Simulation summary

1. near-interface oxygen vacancy with H and F added to it in the a-SiO2/a-InGaZnO4 stack (model 2), 0.5 Å into the amorphous InGaZnO4 from interface 2: r2SCAN (remark: one site in one model; the defect moves or rebonds away from this site; a lower structure may be missing; not checked against measurements) ΔE_pass vs. gas-phase H2 and F2 molecules, negative if exothermic, E_F at the mid-gap of a-InGaZnO4 -4.50 eV, passivation reaction energy (negative if exothermic) from HF (Fermi level at mid-gap of amorphous InGaZnO4) -1.68 eV
2. splitting of chemisorbed CH3CCH into adsorbed CH3CC and a hydrogen adatom on Si-terminated CoSi2(111): rev-vdW-DF2 (remark: this method missed its lab check; a much lower path may exist) E_TS − E_IS, with the adsorbed reactant as initial state 1.67 eV, saddle-point energy with respect to the gaseous reactant -0.69 eV
3. single Sc atom on freestanding pristine monolayer 1T-PtSe2: HSE06+rVV10 on r2SCAN+rVV10 geometries (remark: not checked against measurements; may not be converged) ΔE‡ for passage through the sheet from the most stable site 1.59 eV
4. TiCl adspecies on the Si termination of C54 TiSi2(111): rev-vdW-DF2 minimum bond length from adsorbed-species titanium to surface silicon 2.57 Å, shortest Ti_ads–Ti_surf distance 2.71 Å, length of the Ti–Cl bond in the adsorbed state 2.22 Å
5. free-standing (010) slab of polar orthorhombic (Pca21) Hf0.5Zr0.5O2 with 6 cation layers, polar axis c, Hf and Zr in alternate planes, 2×1 cell, bare: r2SCAN+rVV10 (remark: the same calculation in HSE06 missed its lab check; the k-mesh can miss a band edge) ionization energy from the bulk VBM averaged over both surfaces 8.39 eV
6. amorphous In-Ga-Zn oxide (In:Ga:Zn = 4:2:3), Ga atom (bonded to 4 O; 2.82 Å from the defect) at interstitial H (charge +1; as a hydroxyl; nearest metals Ga at 2.3 Å, Zn at 2.4 Å, Ga at 2.8 Å, In at 3.1 Å and Zn at 3.2 Å): LAK on r2SCAN geometries (remark: such values missed their lab check; a learned potential made the glass) NQCC C_Q for Ga-71 18.1 MHz
7. clean Si(001)-2×1, strained by −3.0% in its plane, with its top layer of Sb, reaction 2 Sb (top layer) → Sb2(g) + a dimer vacancy (desorption of a group V dimer) at the two atoms of one dimer (bare Sb and bare Sb), 2.22 nm² cell: transition-state theory on r2SCAN+rVV10 (remark: not checked against measurements; for the first to leave a perfect terrace; the products lie above the transition state) log10 of the rate coefficient for crossing the barrier, in s⁻¹, at 400 °C -7.4, log10 of the rate coefficient for crossing the barrier, in s⁻¹, at 600 °C -2.3, log10 of the rate coefficient for crossing the barrier, in s⁻¹, at 800 °C 1.0, log10 of the rate coefficient for crossing the barrier, in s⁻¹, at 1000 °C 3.2
8. dissociative attachment process e + MoOF → O + MoF⁻ in the gas phase: B2GP-PLYP-D3(BJ)//ωB97X-D3(BJ) (remark: not checked against measurements; a ground state's spin is unsure) thermochemical threshold at 0 K 5.88 eV